Relaxed structures from a DFT study of a free-standing 5.01 nm thick (100) film of Ir (Fm-3m); 26 atomic layers

They can include metastable forms, forms that only their symmetry keeps from distorting, and reference structures, such as a clean host or a free molecule. Many lattices were held, and may come from another functional.

A film (26 Ir atoms), relaxed in PBEsol:
26
Lattice="2.724 0 0 0 2.724 0 0 0 63.2" pbc="T T F"
Ir 1.362 1.362 7.771
Ir 0 0 9.576
Ir 1.362 1.362 11.501
Ir 0 0 13.419
Ir 1.362 1.362 15.325
Ir 0 0 17.234
Ir 1.362 1.362 19.149
Ir 0 0 21.062
Ir 1.362 1.362 22.975
Ir 0 0 24.891
Ir 1.362 1.362 26.808
Ir 0 0 28.725
Ir 1.362 1.362 30.64
Ir 0 0 32.56
Ir 1.362 1.362 34.475
Ir 0 0 36.392
Ir 1.362 1.362 38.309
Ir 0 0 40.225
Ir 1.362 1.362 42.138
Ir 0 0 44.051
Ir 1.362 1.362 45.966
Ir 0 0 47.875
Ir 1.362 1.362 49.781
Ir 0 0 51.699
Ir 1.362 1.362 53.624
Ir 0 0 55.429

A film (26 Ir atoms), relaxed in r2SCAN:
26
Lattice="2.724 0 0 0 2.724 0 0 0 63.2" pbc="T T F"
Ir 1.362 1.362 7.615
Ir 0 0 9.433
Ir 1.362 1.362 11.379
Ir 0 0 13.308
Ir 1.362 1.362 15.23
Ir 0 0 17.154
Ir 1.362 1.362 19.083
Ir 0 0 21.008
Ir 1.362 1.362 22.933
Ir 0 0 24.859
Ir 1.362 1.362 26.786
Ir 0 0 28.711
Ir 1.362 1.362 30.637
Ir 0 0 32.563
Ir 1.362 1.362 34.489
Ir 0 0 36.414
Ir 1.362 1.362 38.341
Ir 0 0 40.267
Ir 1.362 1.362 42.192
Ir 0 0 44.117
Ir 1.362 1.362 46.046
Ir 0 0 47.97
Ir 1.362 1.362 49.892
Ir 0 0 51.821
Ir 1.362 1.362 53.767
Ir 0 0 55.585
